DFT results

compound	symmetry	system	method	remark	result
La4Ge3	I-43d	-	r2SCAN	-	rms displacement along one axis at 298 K (La) 0.098 Å; rms displacement along one axis at 298 K (Ge) 0.102 Å
elemental phosphorus (P)	P$\bar{3}$m1, no. 164	positive charge carriers (holes)	HSE06 + spin-orbit coupling	-	highest power factor over relaxation time (300 K) 14 ×10¹⁰ W/(m K² s); highest power factor over relaxation time (600 K) 29 ×10¹⁰ W/(m K² s); highest power factor over relaxation time (900 K) 44 ×10¹⁰ W/(m K² s)
iridarsenite (iridium diarsenide)	P2$_{1}$/c, no. 14	electrons as charge carriers	HSE06 + spin-orbit coupling	-	highest power factor over relaxation time (300 K) 15 ×10¹⁰ W/(m K² s); highest power factor over relaxation time (600 K) 43 ×10¹⁰ W/(m K² s); highest power factor over relaxation time (900 K) 67 ×10¹⁰ W/(m K² s)
In$_{3}$CrF$_{6}$	R$\bar{3}$, no. 148	-	r2SCAN+U	-	vibrational free energy (50 K) 37 meV/atom; vibrational free energy (100 K) 31 meV/atom; vibrational free energy (200 K) 9 meV/atom; vibrational free energy (298 K) -22 meV/atom; vibrational free energy (600 K) -160 meV/atom; vibrational free energy (1000 K) -402 meV/atom
SmOF	R-3m	at 600 K	r2SCAN	-	frequency below which heat is carried (50%) 69 cm-1; frequency below which heat is carried (90%) 191 cm-1
HgCd2O3	Imm2	-	r2SCAN + spin-orbit coupling	The undoped crystal's own electrons and holes change the coefficient by 10 μV/K or more up to 10²⁰ per cm³ at 300 K, up to 10²⁰ at 600 K and up to 10²¹ at 900 K, and the second set's often at heavier doping and lower temperature too. Those values, of which some even have their sign reversed, hang on the gap, and on giving electrons and holes the same relaxation time. r2SCAN usually makes a gap too narrow. HSE06 gives these bands a gap of 0.29 eV	undoped Seebeck coefficient (c, 300 K) -88 μV/K; undoped Seebeck coefficient (c, 600 K) -64 μV/K; undoped Seebeck coefficient (c, 900 K) -55 μV/K
MgFe(CO$_{3}$)$_{2}$	P$\bar{1}$, no. 2	-	r2SCAN+U and HSE06	-	highest polar longitudinal frequency 1598 cm-1
Ca4Mn3O3(BO3)3(CO3)	P63	-	r2SCAN+U	without LO-TO splitting	highest zone-center phonon frequency 1499 cm⁻¹
beryllium dibromide (BeBr$_{2}$)	Ibam, no. 72	temperature: 600 K	r2SCAN+rVV10	-	median free path (heat carriers) 4.1 nm; median speed (heat carriers) 2.6 km/s; median lifetime (heat carriers) 2.0 ps
luzonite-type InGa3P4	P-43m	-	r2SCAN	signs depend on the cell's orientation	piezoelectric stress coefficient (e14) -0.11 C/m²
KMnGa$_{2}$(PO$_{4}$)$_{3}$·2H$_{2}$O	C2/c, no. 15	-	HSE06	-	electronic permittivity 2.50; refractive index 1.58; birefringence 0.020; reflectance below the gap 0.051; electronic polarisability 23.1 Å³ per formula unit
CaAl2Si2-type BaCd$_{2}$As$_{2}$	-	positive charge carriers (holes)	r2SCAN + spin-orbit coupling	The undoped crystal's own electrons and holes change the coefficient by 10 μV/K or more up to 10¹⁹ per cm³ at 900 K, and the second set's often at heavier doping and lower temperature too. Those values hang on the gap, and on giving electrons and holes the same relaxation time. r2SCAN usually makes a gap too narrow. HSE06 gives these bands a gap of 0.88 eV	Seebeck coefficient at 600 K (doping 1e+18 per cm³) 522 μV/K; Seebeck coefficient at 600 K (doping 1e+19 per cm³) 335 μV/K; Seebeck coefficient at 600 K (doping 1e+20 per cm³) 172 μV/K; Seebeck coefficient at 600 K (doping 1e+21 per cm³) 75 μV/K
NaFeGe2O6	C2/c	at 300 K	r2SCAN+U	-	lattice thermal conductivity within one 100 nm grain (a) 2.3 W/(m K); lattice thermal conductivity within one 100 nm grain (b) 2.5 W/(m K); lattice thermal conductivity within one 100 nm grain (c) 3.7 W/(m K)
Ba4Co6F19	C2	-	r2SCAN+U	without LO-TO splitting	highest zone-center phonon frequency 458 cm⁻¹
Ta$_{6}$S	P$\bar{1}$, no. 2	temperature: 300 K	r2SCAN	-	frequency below which heat is carried (50%) 51 cm-1; frequency below which heat is carried (90%) 131 cm-1
Ba$_{2}$Cu$_{2}$CoO$_{2}$S$_{2}$	I4/mmm, no. 139	-	r2SCAN	-	theoretical least direct gap 0.93 eV